[PBEsol on r2SCAN geometries] W on Ta's site in amorphous Ta75Si25, mean over sites (remark: not checked against measurements; a learned potential made the glass): substitutional formation energy referenced to bulk W and bulk Ta = 0.08 eV
[PBEsol on r2SCAN geometries] Y atom occupying an W site in amorphous W2N, mean over sites (remark: not checked against measurements; a learned potential made the glass): substitutional formation energy referenced to bulk Y and bulk W = 0.68 eV
[RPBE on r2SCAN geometries] Rh atom occupying an Ta site in amorphous TaC, mean over sites (remark: not checked against measurements; a learned potential made the glass): substitutional formation energy referenced to bulk Rh and bulk Ta = 1.48 eV
[BEEF-vdW on rescaled rev-vdW-DF2 geometries] Si in place of one Rh atom 0.7 Å below the stepped Rh(211) surface (remark: the same calculation in rev-vdW-DF2 missed its lab check on pure metals): Si-for-Rh substitution energy vs. solid silicon and rhodium = -1.99 eV, segregation energy ΔE_seg referenced to a like site 4.5 Å beneath the surface (negative values favour this site) = -0.84 eV
[r2SCAN+rVV10 on rescaled rev-vdW-DF2 geometries] Al in place of one Mo atom 2.3 Å below the Mo/Si-terminated tetragonal MoSi2(110) surface (remark: the same calculation in rev-vdW-DF2 missed its lab check on pure metals): Al-for-Mo substitution energy vs. solid aluminum and molybdenum = 3.06 eV, segregation energy ΔE_seg referenced to a like site 4.6 Å beneath the surface (negative values favour this site) = -0.44 eV
[rev-vdW-DF2] Cu in place of one Ir atom in the top plane of the Ir(100) surface (remark: this method missed its lab check on pure metals; the real surface reconstructs, unlike this one): Cu-for-Ir substitution energy vs. solid copper and iridium = -0.18 eV, segregation energy ΔE_seg referenced to a like site 3.8 Å beneath the surface (negative values favour this site) = -0.71 eV
[RPBE on rescaled rev-vdW-DF2 geometries] one ruthenium atom incorporated on the scandium sublattice in the outermost plane of the scandium-terminated (010) face of ScSi, axes c < a < b (remark: the same calculation in rev-vdW-DF2 missed its lab check on pure metals): Ru-for-Sc substitution energy vs. solid ruthenium and scandium = 1.16 eV
[BEEF-vdW on rescaled rev-vdW-DF2 geometries] O-doped Ta(110) (one substitutional dopant, site 2.2 Å below the surface), O relaxes off the site (remark: the same calculation in rev-vdW-DF2 missed its lab check on pure metals): substitution energy of O for Ta (O referenced to gas-phase H2O minus H2, Ta to solid Ta) = 0.87 eV, segregation energy ΔE_seg referenced to a like site 4.6 Å beneath the surface (negative values favour this site) = 0.09 eV
[r2SCAN meta-GGA] Na atom occupying an Ta site in amorphous Ru50Ta50, mean over sites (remark: not checked against measurements; a learned potential made the glass; only 2 sites gave a value): substitutional formation energy referenced to bulk Na and bulk Ta = 2.67 eV
[RPBE on rescaled rev-vdW-DF2 geometries] substitutional P at the Ti site 1.3 Å below the Al-terminated γ-TiAl(110) surface, indices of the four-atom cell (remark: the same calculation in rev-vdW-DF2 missed its lab check on pure metals): energy change on replacing one titanium atom with phosphorus drawn from gaseous PH3 less 3/2 H2, the removed atom going to solid titanium = -0.18 eV, segregation energy ΔE_seg referenced to a like site 4.2 Å beneath the surface (negative values favour this site) = -0.18 eV
[BEEF-vdW on rescaled rev-vdW-DF2 geometries] bromine incorporated at one Si lattice site 3.2 Å beneath the Mo3Si(110) surface (Si-terminated) (remark: the same calculation in rev-vdW-DF2 missed its lab check on pure metals): Br-for-Si substitutional energy with μ(Br) = E(HBr, gas) − ½E(H2, gas) and μ(Si) = E(solid Si) per atom = 5.48 eV
[r2SCAN+rVV10 on rescaled rev-vdW-DF2 geometries] Nb in place of one Al atom 4.4 Å below the Al/Ir-terminated IrAl(110) surface (remark: the same calculation in rev-vdW-DF2 missed its lab check on pure metals): Nb-for-Al substitution energy vs. solid niobium and aluminum = 1.80 eV
[RPBE on rescaled rev-vdW-DF2 geometries] Ru substituting for one Co atom at a depth of 4.1 Å in Al/Co-terminated CoAl(110) (remark: the same calculation in rev-vdW-DF2 missed its lab check on pure metals): energy to replace one cobalt atom with ruthenium, using solid ruthenium and ferromagnetic solid cobalt as reservoirs = -0.17 eV
[RPBE on rescaled rev-vdW-DF2 geometries] Si in place of one Ta atom 1.2 Å below the Si-terminated TaSi2(10-12) surface, Si relaxes off the site (remark: the same calculation in rev-vdW-DF2 missed its lab check on pure metals): Si-for-Ta substitution energy vs. solid silicon and tantalum = 2.32 eV, segregation energy ΔE_seg referenced to a like site 4.2 Å beneath the surface (negative values favour this site) = -1.58 eV
[r2SCAN+rVV10 on rescaled rev-vdW-DF2 geometries] Hf-doped Cu(110) (one substitutional dopant, site 1.2 Å below the surface) (remark: the same calculation in rev-vdW-DF2 missed its lab check on pure metals): Hf-for-Cu substitution energy vs. solid hafnium and copper = 0.13 eV, segregation energy ΔE_seg referenced to a like site 3.7 Å beneath the surface (negative values favour this site) = -0.33 eV
[BEEF-vdW on rescaled rev-vdW-DF2 geometries] C replacing one Ni atom at a depth of 0.7 Å in Ni-terminated δ-Ni2Si(100), axes b < a < c, C relaxes off the site (remark: the same calculation in rev-vdW-DF2 missed its lab check on pure metals; the clean slab may be magnetic): energy of substituting carbon from gaseous CH4 less 2 H2 for nickel, with the removed atom going to ferromagnetic solid nickel = 3.81 eV
[rev-vdW-DF2] B-substituted CoSi2(110) (one Co replaced in the terminating Co/Si plane) (remark: this method missed its lab check on pure metals): ΔE for host + BH3(g) → host with B replacing one Co + 3/2 H2(g) + Co(s, ferromagnetic) = 0.35 eV, segregation energy ΔE_seg referenced to a like site 3.8 Å beneath the surface (negative values favour this site) = -0.26 eV
[r2SCAN+rVV10 on rescaled rev-vdW-DF2 geometries] Ge substituting for one Si atom at a depth of 0.6 Å in Co/Si-terminated CoSi(100) (remark: the same calculation in rev-vdW-DF2 missed its lab check on pure metals; the slab may have a lower magnetic state; the clean slab may be magnetic): Ge-for-Si substitution energy vs. solid germanium and silicon = 0.60 eV
[BEEF-vdW on rescaled rev-vdW-DF2 geometries] one phosphorus atom incorporated on the aluminum sublattice in the outermost plane of the aluminum-terminated (100) face of NiAl (remark: the same calculation in rev-vdW-DF2 missed its lab check on pure metals; the clean slab may be magnetic; metastable, as the impurity lies lower away from the site): energy change on replacing one aluminum atom with phosphorus drawn from gaseous PH3 less 3/2 H2, the removed atom going to solid aluminum = -0.22 eV
[RPBE on rescaled rev-vdW-DF2 geometries] As in place of one Si atom 0.5 Å below the Si-terminated tetragonal WSi2(112) surface (remark: the same calculation in rev-vdW-DF2 missed its lab check on pure metals): energy change on replacing one silicon atom with arsenic drawn from gaseous AsH3 less 3/2 H2, the removed atom going to solid silicon = -0.61 eV, segregation energy ΔE_seg referenced to a like site 4.4 Å beneath the surface (negative values favour this site) = -1.06 eV
[rev-vdW-DF2] Mo-doped Ru(10-10) (one substitutional dopant, site 3.0 Å below the surface) (remark: this method missed its lab check on pure metals): Mo-for-Ru substitution energy vs. solid molybdenum and ruthenium = -0.46 eV, segregation energy ΔE_seg referenced to a like site 4.6 Å beneath the surface (negative values favour this site) = -0.19 eV
[rev-vdW-DF2] one zinc atom incorporated on the nickel sublattice of NiSi at 3.3 Å below the Ni/Si-terminated (010) face, axes b < a < c (remark: this method missed its lab check on pure metals): energy to replace one nickel atom with zinc, using solid zinc and ferromagnetic solid nickel as reservoirs = 2.01 eV, segregation energy ΔE_seg referenced to a like site 5.0 Å beneath the surface (negative values favour this site) = -0.06 eV
[r2SCAN+rVV10 on rescaled rev-vdW-DF2 geometries] F in place of one Si atom in the top plane of the Si/Ti-terminated C54-TiSi2(131) surface, axes a < b < c, F relaxes off the site (remark: the same calculation in rev-vdW-DF2 missed its lab check on pure metals): F-for-Si substitutional energy with μ(F) = E(HF, gas) − ½E(H2, gas) and μ(Si) = E(solid Si) per atom = -1.75 eV, segregation energy ΔE_seg referenced to a like site 4.6 Å beneath the surface (negative values favour this site) = -3.59 eV
[r2SCAN+rVV10 on rescaled rev-vdW-DF2 geometries] C in place of one Pd atom in the top plane of the Pd(100) surface, C relaxes off the site (remark: the same calculation in rev-vdW-DF2 missed its lab check on pure metals): substitution energy E_subst with CH4 gas minus 2 H2 as the C source and solid Pd as the Pd sink = 1.85 eV, segregation energy ΔE_seg referenced to a like site 3.9 Å beneath the surface (negative values favour this site) = -0.68 eV